CaAlBO4 (Pnma) by r2SCAN meta-GGA → theoretical Eg^dir 5.94 eV